compound, space group, case, functional, remark, result
SnZrCa2N4, "P2/m, No. 10", at 6 GPa, DFT (PBEsol), -, lowest ω_opt(Γ) (< 0 if imaginary) 110.3 1/cm
TaZrSe2Te2, "P3m1, No. 156", on the lattice of ZrPtSe2Te2, r2SCAN+rVV10, without LO-TO splitting, top zone-centre optical mode 245 1/cm
NbTaHf, "Imma, No. 74", -, DFT (PBEsol), doubtful, intrinsic resistivity at 300 K 89 μΩ cm
InAlZnY3, "I4/mmm, No. 139", -, DFT (r2SCAN), -, "near-Fermi-level density of states (DOS, window half-width ≈ 0.4 eV) 0.519 states/eV per atom; maximum zone-centre phonon frequency ω_max of the modelled cell 235.1 1/cm; mixing energy relative to Y3ZnAl2 and Y3ZnIn2 in the P4/mmm structure 10.59 meV/atom"
L12 lanthanum tristannide, -, -, DFT (r2SCAN), -, ⟨vF⟩ 6.541 10⁵ m/s; directionally averaged bare plasma frequency 7.190 eV; ρ × λ (directional average) 9.549 10⁻¹⁶ Ω m²
Sb2Ga2S5Se, C2, -, DFT (PBEsol), -, static dielectric constant κ 25
InSc2N3, "I4/mmm, No. 139", +0.75% biaxial strain in the (001) plane, DFT (r2SCAN), -, out-of-plane strain ε⊥ for the (001) orientation -0.549 %
CsKH2I4, I422, -, hybrid DFT (HSE06), -, formation energy per atom -0.9 eV per atom
Cd5S2SeTe2, "C2/m, No. 12", -, DFT (r2SCAN), -, atomic volume 24 Å³ per atom
BaSrB2O5, P1, -, DFT (PBEsol), -, atomic volume 14 Å³ per atom
Ge3Si7, "Imm2, No. 44", -, DFT (PBEsol), -, polycrystalline longitudinal sound velocity 7.039 km s⁻¹; aggregate shear-wave velocity VS 4.202 km s⁻¹; θD from elastic constants 503.7 K
CaAgIn2, R3m, -, hybrid DFT (HSE06), without LO-TO splitting, top zone-centre optical mode 166 1/cm
CaSc2O4, Fd-3m, -, DFT (PBEsol), -, formation energy per atom -3.5 eV per atom
PtSnS4, "P2/m, No. 10", -, DFT (PBEsol), without LO-TO splitting, top zone-centre optical mode 372 1/cm
Co8Pd, "I4/mmm, No. 139", +3% biaxial strain in the (001) plane, DFT (PBEsol), without LO-TO splitting, top zone-centre optical mode 268 1/cm
Fe4Y2SiGe3, "Amm2, No. 38", -, DFT (PBEsol), doubtful, net spin moment 0.2 μB/atom